[r2SCAN+rVV10] Mo(110)/wz-Al0.67Sc0.33N(0001)/Mo(110) heterostructure under short-circuit conditions, 8 cation planes thick, ordered alloy with zigzag chains of the rarer cation, at +1% biaxial strain, bcc Mo strained to fit the film, abrupt single-domain model, at the interface that the polarization points away from (remark: not checked against measurements): interplanar distance from the film's interfacial cation layer to the nearest electrode plane = 2.52 Å, buckling of the interfacial electrode plane = 0.28 Å, Bader charge per unit area of the electrode half nearer the interface = 3.12 e/nm², mean QTAIM charge of the outermost N atoms in the film = -2.01 e, maximum height of the film's N atoms above its outermost cation plane = 0.85 Å
[r2SCAN+rVV10] Pt(111)/wz-AlN(0001)/Pt(111) heterostructure under short-circuit conditions, 8 cation planes thick, fcc Pt strained to fit the film, abrupt single-domain model, with 1 N removed and 1 O added for each outermost cation at its top interface, polarized away from the top interface, at the interface that the polarization points toward (remark: not checked against measurements; an electrode reconstructed): interplanar distance from the film's interfacial cation layer to the nearest electrode plane = 2.36 Å, buckling of the interfacial electrode plane = 0.15 Å, Bader charge per unit area of the electrode half nearer the interface = -6.92 e/nm², mean QTAIM charge of the outermost N atoms in the film = -2.36 e, maximum height of the film's N atoms above its outermost cation plane = -0.62 Å
[r2SCAN+rVV10] short-circuited TiN(111)/Al0.67Sc0.33N(0001)/TiN(111) capacitor with a wurtzite film and Ti-terminated electrodes, 8 cation planes thick, ordered alloy with zigzag chains of the rarer cation, rock-salt TiN strained to fit the film, abrupt single-domain model, with Sc in place of all the outermost cations at its top interface, polarized away from the top interface, at the interface that the polarization points toward (remark: not checked against measurements; the electrode is strained by up to 5.6%): interplanar distance from the film's interfacial cation layer to the nearest electrode plane = 2.61 Å, buckling of the interfacial electrode plane = 0.20 Å, Bader charge per unit area of the electrode half nearer the interface = -0.04 e/nm², mean QTAIM charge of the outermost N atoms in the film = -2.23 e, maximum height of the film's N atoms above its outermost cation plane = -0.54 Å
[r2SCAN+rVV10] a shorted capacitor of wurtzite Ga0.67Sc0.33N (0001) between Ti-ended TiB2(0001) electrodes, 8 cation planes thick, ordered alloy with zigzag chains of the rarer cation, AlB2-type TiB2 strained to fit the film, single domain, at the interface that the polarization points toward (remark: not checked against measurements; the electrode is strained by up to 5.3%; an interface reacted; the film reconstructed here): interplanar distance from the film's interfacial cation layer to the nearest electrode plane = 2.51 Å, buckling of the interfacial electrode plane = 0.03 Å, Bader charge per unit area of the electrode half nearer the interface = 10.76 e/nm², mean QTAIM charge of the outermost N atoms in the film = -1.65 e, maximum height of the film's N atoms above its outermost cation plane = 1.26 Å
[r2SCAN+rVV10] a shorted capacitor of polar (Pca21) ZrO2 (001) between Mo(110) electrodes, 8 cation planes thick, bcc Mo strained to fit the film, abrupt single-domain model, polarization counted from cubic fluorite, with 1/2 O added and 1/2 H added for each outermost cation at its top interface, polarized away from the top interface, at the interface that the polarization points toward (remark: not checked against measurements; the film reconstructed here): interplanar distance from the film's interfacial cation layer to the nearest electrode plane = 2.56 Å, buckling of the interfacial electrode plane = 0.32 Å, Bader charge per unit area of the electrode half nearer the interface = 0.42 e/nm², mean QTAIM charge of the outermost O atoms in the film = -1.26 e, maximum height of the film's O atoms above its outermost cation plane = 1.13 Å
[r2SCAN+rVV10] shorted capacitor of tetragonal (P42/nmc) HfO2 (100) between RuAl(110) electrodes, 8 cation planes thick, clamped to the polar phase's lattice, pseudocubic indices, fourfold axis in the plane along the polar phase's long axis, CsCl-type RuAl strained to fit the film, abrupt single-domain model, at the wider of its two interfaces (remark: not checked against measurements; the film's middle turned polar; the film reconstructed here): interplanar distance from the film's interfacial cation layer to the nearest electrode plane = 2.57 Å, buckling of the interfacial electrode plane = 0.69 Å, Bader charge per unit area of the electrode half nearer the interface = 2.50 e/nm², mean QTAIM charge of the outermost O atoms in the film = -1.40 e, maximum height of the film's O atoms above its outermost cation plane = 1.15 Å
[r2SCAN+rVV10] Pca2_1 Hf0.5Zr0.5O2(111) ferroelectric capacitor with Pt(111) electrodes under short-circuit boundary conditions, 6 cation planes thick, ordered alloy, fcc Pt strained to fit the film, abrupt single-domain model, polarization counted from cubic fluorite, with 1/2 H added for each outermost cation at its top interface, polarized away from the top interface, at the interface that the polarization points away from (remark: not checked against measurements): interplanar distance from the film's interfacial cation layer to the nearest electrode plane = 3.23 Å, buckling of the interfacial electrode plane = 0.17 Å, Bader charge per unit area of the electrode half nearer the interface = -0.26 e/nm², mean QTAIM charge of the outermost H atoms in the film = 0.24 e, mean QTAIM charge of the outermost O atoms in the film = -1.25 e, maximum height of the film's H atoms above its outermost cation plane = 1.73 Å
[r2SCAN+rVV10] shorted metal-ferroelectric-metal structure of Pca2_1 Hf0.5Zr0.5O2(001) with W(110) as top and bottom electrodes, 8 cation planes thick, ordered alloy, bcc W strained to fit the film, abrupt single-domain model, polarization counted from cubic fluorite, with Ru in place of the metal of the electrode's first plane at its top interface, polarized toward the top interface, at the interface that the polarization points away from (remark: not checked against measurements; an electrode reconstructed): interplanar distance from the film's interfacial cation layer to the nearest electrode plane = 2.82 Å, buckling of the interfacial electrode plane = 0.25 Å, Bader charge per unit area of the electrode half nearer the interface = 3.42 e/nm², mean QTAIM charge of the outermost O atoms in the film = -1.25 e, maximum height of the film's O atoms above its outermost cation plane = 1.49 Å
[r2SCAN+rVV10] shorted metal-ferroelectric-metal structure of Pca2_1 Hf0.5Zr0.5O2(001) with Mo(110) as top and bottom electrodes, 8 cation planes thick, ordered alloy, bcc Mo strained to fit the film, abrupt single-domain model, polarization counted from cubic fluorite, with Ta in place of the metal of the electrode's first plane at its top interface, polarized toward the top interface, at the interface that the polarization points away from (remark: not checked against measurements): interplanar distance from the film's interfacial cation layer to the nearest electrode plane = 2.78 Å, buckling of the interfacial electrode plane = 0.29 Å, Bader charge per unit area of the electrode half nearer the interface = 2.94 e/nm², mean QTAIM charge of the outermost O atoms in the film = -1.24 e, maximum height of the film's O atoms above its outermost cation plane = 1.47 Å
[r2SCAN+rVV10] (001)-oriented polar orthorhombic Hf0.5Zr0.5O2 (space group Pca2_1) between short-circuited titanium-terminated TiN(111) electrodes, 8 cation planes thick, ordered alloy, rock-salt TiN strained to fit the film, single domain, polarization counted from cubic fluorite, with Ge in place of all the outermost cations at its top interface, polarized toward the top interface, at the interface that the polarization points away from (remark: not checked against measurements; an interface reacted): interplanar distance from the film's interfacial cation layer to the nearest electrode plane = 2.79 Å, buckling of the interfacial electrode plane = 0.19 Å, Bader charge per unit area of the electrode half nearer the interface = 6.20 e/nm², mean QTAIM charge of the outermost O atoms in the film = -1.40 e, maximum height of the film's O atoms above its outermost cation plane = 1.70 Å
[r2SCAN+rVV10] a shorted capacitor of tetragonal (P4mm) BaTiO3 (001) on SrO-ended SrRuO3(001) and under TiN(001), 17 cation planes thick, ending in TiO2, cubic perovskite SrRuO3 and rock-salt TiN strained to fit the film, abrupt single-domain model, polarized away from the top interface, at the interface that the polarization points toward (remark: not checked against measurements; the top electrode is strained by up to 6.1%): interplanar distance from the film's interfacial cation layer to the nearest electrode plane = 1.87 Å, buckling of the interfacial electrode plane = 0.13 Å, Bader charge per unit area of the electrode half nearer the interface = 0.19 e/nm², mean QTAIM charge of the outermost O atoms in the film = -1.32 e, maximum height of the film's O atoms above its outermost cation plane = -0.10 Å
[r2SCAN+rVV10] (0001)-oriented wurtzite ZnO between short-circuited (110)-oriented NiAl electrodes, 8 cation planes thick, CsCl-type NiAl strained to fit the film, abrupt single-domain model, at the interface that the polarization points away from (remark: not checked against measurements): interplanar distance from the film's interfacial cation layer to the nearest electrode plane = 2.61 Å, buckling of the interfacial electrode plane = 0.69 Å, Bader charge per unit area of the electrode half nearer the interface = 5.98 e/nm², mean QTAIM charge of the outermost O atoms in the film = -1.39 e, maximum height of the film's O atoms above its outermost cation plane = 0.73 Å
[r2SCAN+rVV10] shorted metal-ferroelectric-metal structure of Pca2_1 ZrO2(001) with W(110) as top and bottom electrodes, 8 cation planes thick, bcc W strained to fit the film, abrupt single-domain model, polarization counted from cubic fluorite, with 1/2 N added for each outermost cation at its top interface, polarized away from the top interface, at the interface that the polarization points away from (remark: not checked against measurements): interplanar distance from the film's interfacial cation layer to the nearest electrode plane = 2.95 Å, buckling of the interfacial electrode plane = 0.17 Å, Bader charge per unit area of the electrode half nearer the interface = 7.60 e/nm², mean QTAIM charge of the outermost N atoms in the film = -1.41 e, mean QTAIM charge of the outermost O atoms in the film = -1.23 e, maximum height of the film's N atoms above its outermost cation plane = 1.77 Å
[r2SCAN+rVV10] a shorted capacitor of polar (Pca21) Hf0.5Zr0.5O2 (111) between Ru(0001) electrodes, 6 cation planes thick, ordered alloy, hcp Ru strained to fit the film, abrupt single-domain model, polarization counted from cubic fluorite, with Mo in place of the metal of the electrode's first plane at its top interface, polarized toward the top interface, at the interface that the polarization points toward (remark: not checked against measurements): interplanar distance from the film's interfacial cation layer to the nearest electrode plane = 2.67 Å, buckling of the interfacial electrode plane = 0.38 Å, Bader charge per unit area of the electrode half nearer the interface = 1.08 e/nm², mean QTAIM charge of the outermost O atoms in the film = -1.31 e, maximum height of the film's O atoms above its outermost cation plane = 1.17 Å
[r2SCAN+rVV10] a shorted capacitor of polar (Pca21) Hf0.5Zr0.5O2 (001) between Ni(111) electrodes, 8 cation planes thick, ordered alloy, fcc Ni strained to fit the film, abrupt single-domain model, polarization counted from cubic fluorite, at the interface that the polarization points toward (remark: not checked against measurements): interplanar distance from the film's interfacial cation layer to the nearest electrode plane = 2.34 Å, buckling of the interfacial electrode plane = 0.42 Å, Bader charge per unit area of the electrode half nearer the interface = -1.42 e/nm², mean magnetic moment in the electrode's first plane = 0.63 μB, mean QTAIM charge of the outermost O atoms in the film = -1.26 e, maximum height of the film's O atoms above its outermost cation plane = 0.58 Å
[r2SCAN+rVV10] (001)-oriented polar orthorhombic Hf0.5Zr0.5O2 (space group Pca2_1) between short-circuited oxygen-terminated RuO2(100) electrodes, 8 cation planes thick, ordered alloy, rutile RuO2 strained to fit the film, abrupt single-domain model, polarization counted from cubic fluorite, with 1/2 O added for each outermost cation at its top interface, polarized away from the top interface, at the interface that the polarization points toward (remark: not checked against measurements; the film became distorted at an interface; the film reconstructed here): interplanar distance from the film's interfacial cation layer to the nearest electrode plane = 1.53 Å, buckling of the interfacial electrode plane = 0.51 Å, Bader charge per unit area of the electrode half nearer the interface = -2.06 e/nm², mean QTAIM charge of the outermost O atoms in the film = -1.14 e, maximum height of the film's O atoms above its outermost cation plane = 1.29 Å
[r2SCAN+rVV10] a shorted capacitor of tetragonal (P4mm) BaTiO3 (001) between Pt(001) electrodes, 17 cation planes thick, ending in BaO, fcc Pt strained to fit the film, abrupt single-domain model, with Ca in place of all the outermost cations at its top interface, polarized away from the top interface, at the interface that the polarization points toward (remark: not checked against measurements): interplanar distance from the film's interfacial cation layer to the nearest electrode plane = 3.13 Å, buckling of the interfacial electrode plane = 0.05 Å, Bader charge per unit area of the electrode half nearer the interface = -1.70 e/nm², mean QTAIM charge of the outermost O atoms in the film = -1.23 e, maximum height of the film's O atoms above its outermost cation plane = -0.17 Å
[r2SCAN+rVV10] (001)-oriented polar orthorhombic HfO2 (space group Pca2_1) between short-circuited titanium-terminated TiN(111) electrodes, 8 cation planes thick, rock-salt TiN strained to fit the film, abrupt single-domain model, polarization counted from cubic fluorite, with 1/2 O removed and 1/2 F added for each outermost cation at its top interface, polarized away from the top interface, at the interface that the polarization points away from (remark: not checked against measurements): interplanar distance from the film's interfacial cation layer to the nearest electrode plane = 2.86 Å, buckling of the interfacial electrode plane = 0.12 Å, Bader charge per unit area of the electrode half nearer the interface = 4.39 e/nm², mean QTAIM charge of the outermost F atoms in the film = -0.83 e, mean QTAIM charge of the outermost O atoms in the film = -1.40 e, maximum height of the film's F atoms above its outermost cation plane = 1.24 Å
[r2SCAN+rVV10] tetragonal P4mm PbZr0.5Ti0.5O3(001) ferroelectric capacitor with Ni(001) electrodes under short-circuit boundary conditions, 16 cation planes thick, ending in (Zr,Ti)O2 below and PbO above, ordered alloy, fcc Ni strained to fit the film, single domain, polarized away from the top interface, at the interface that the polarization points away from (remark: not checked against measurements; an interface reacted): interplanar distance from the film's interfacial cation layer to the nearest electrode plane = 2.41 Å, buckling of the interfacial electrode plane = 0.25 Å, Bader charge per unit area of the electrode half nearer the interface = 2.67 e/nm², mean magnetic moment in the electrode's first plane = 0.74 μB, mean QTAIM charge of the outermost O atoms in the film = -1.18 e, maximum height of the film's O atoms above its outermost cation plane = 1.42 Å
[r2SCAN+rVV10] short-circuited RuAl(001)/Ga0.67Sc0.33N(0001)/RuAl(001) capacitor with a wurtzite film and Ru-terminated electrodes, 8 cation planes thick, ordered alloy with zigzag chains of the rarer cation, CsCl-type RuAl strained to fit the film, single domain, at the interface that the polarization points toward (remark: not checked against measurements; an interface reacted): interplanar distance from the film's interfacial cation layer to the nearest electrode plane = 1.93 Å, buckling of the interfacial electrode plane = 0.23 Å, Bader charge per unit area of the electrode half nearer the interface = -0.65 e/nm², mean QTAIM charge of the outermost N atoms in the film = -1.59 e, maximum height of the film's N atoms above its outermost cation plane = 1.71 Å
[r2SCAN+rVV10] tetragonal P4mm PbZr0.5Ti0.5O3(001) ferroelectric capacitor with Ir(001) electrodes under short-circuit boundary conditions, 16 cation planes thick, ending in (Zr,Ti)O2 below and PbO above, ordered alloy, fcc Ir strained to fit the film, abrupt single-domain model, polarized toward the top interface, at the interface that the polarization points toward (remark: not checked against measurements): interplanar distance from the film's interfacial cation layer to the nearest electrode plane = 2.68 Å, buckling of the interfacial electrode plane = 0.06 Å, Bader charge per unit area of the electrode half nearer the interface = -1.61 e/nm², mean QTAIM charge of the outermost O atoms in the film = -1.20 e, maximum height of the film's O atoms above its outermost cation plane = -0.45 Å
[r2SCAN+rVV10] wurtzite GaN (0001) film sandwiched between short-circuited SrO-terminated SrVO3(001) electrodes, 8 cation planes thick, cubic perovskite SrVO3 strained to fit the film, abrupt single-domain model, at the interface that the polarization points away from (remark: not checked against measurements; an electrode reconstructed): interplanar distance from the film's interfacial cation layer to the nearest electrode plane = 2.97 Å, buckling of the interfacial electrode plane = 0.57 Å, Bader charge per unit area of the electrode half nearer the interface = 3.62 e/nm², mean QTAIM charge of the outermost N atoms in the film = -1.61 e, maximum height of the film's N atoms above its outermost cation plane = 0.70 Å
[r2SCAN+rVV10] short-circuited IrO2(101)/ZnO(0001)/IrO2(101) capacitor with a wurtzite film and O-terminated electrodes, 8 cation planes thick, rutile IrO2 strained to fit the film, abrupt single-domain model, at the interface that the polarization points away from (remark: not checked against measurements): interplanar distance from the film's interfacial cation layer to the nearest electrode plane = 1.98 Å, buckling of the interfacial electrode plane = 0.10 Å, Bader charge per unit area of the electrode half nearer the interface = 0.96 e/nm², mean QTAIM charge of the outermost O atoms in the film = -1.10 e, maximum height of the film's O atoms above its outermost cation plane = 1.10 Å
[r2SCAN+rVV10] a shorted capacitor of polar (Pca21) ZrO2 (001) between Ti-ended TiN(111) electrodes, 8 cation planes thick, rock-salt TiN strained to fit the film, abrupt single-domain model, polarization counted from cubic fluorite, with 1/2 H added for each outermost cation at its top interface, polarized away from the top interface, at the interface that the polarization points toward (remark: not checked against measurements; the film reconstructed here): interplanar distance from the film's interfacial cation layer to the nearest electrode plane = 2.60 Å, buckling of the interfacial electrode plane = 0.27 Å, Bader charge per unit area of the electrode half nearer the interface = 5.71 e/nm², mean QTAIM charge of the outermost O atoms in the film = -1.42 e, maximum height of the film's O atoms above its outermost cation plane = 1.52 Å